## Rb<sub>2</sub>KI<sub>2</sub> (P4/nmm, tetragonal)
rev-vdW-DF2 results
volume per atom: 55.0 Å3/atom

## ScGaTe<sub>2</sub>Se (Pnma, orthorhombic)
r²SCAN+rVV10 results
volume per atom: 28.7 Å3/atom

## Cu2RuTe3 (Cm)
r²SCAN+rVV10 results
volume per atom: 20.5 Å3/atom

## VWNi<sub>2</sub> (P-1, triclinic)
r2SCAN meta-GGA results
volume per atom: 12.4 Å3/atom

## Sr<sub>3</sub>VO<sub>5</sub> (P4/ncc, tetragonal)
HSE06 hybrid DFT results
volume per atom: 16.0 Å3/atom

## MnFe(PO<sub>4</sub>)<sub>2</sub> (Pmc2<sub>1</sub>, orthorhombic)
r²SCAN+U results
volume per atom: 11.4 Å3/atom

## BaIn2Sn2As2 (R-3m)
r²SCAN+rVV10 results
volume per atom: 31.3 Å3/atom

## GeN (C2/m, monoclinic)
r2SCAN meta-GGA results
volume per atom: 14.0 Å3/atom

## SrY<sub>2</sub>NiO<sub>5</sub> (Immm, orthorhombic)
r²SCAN+U results
volume per atom: 13.3 Å3/atom

## V2FeC2 (I4/mmm)
r2SCAN meta-GGA results
volume per atom: 9.9 Å3/atom

## Mn3AlAs3 (Pnma)
r²SCAN+rVV10 results
volume per atom: 18.3 Å3/atom

## Fe<sub>3</sub>Pd<sub>4</sub>Al<sub>8</sub> (Pm-3m, cubic)
r2SCAN meta-GGA results
volume per atom: 14.0 Å3/atom

## Ga<sub>5</sub>C<sub>4</sub> (P2<sub>1</sub>/c, monoclinic)
r2SCAN meta-GGA results
volume per atom: 15.7 Å3/atom

## CaCuNiTe3 (P1)
r2SCAN meta-GGA results
volume per atom: 24.5 Å3/atom

## Li<sub>6</sub>Mn<sub>2</sub>ON<sub>2</sub>S (P4bm, tetragonal)
r2SCAN meta-GGA results
volume per atom: 11.0 Å3/atom

## ScCrTaO<sub>7</sub> (P1, triclinic)
r²SCAN+rVV10 results
volume per atom: 12.7 Å3/atom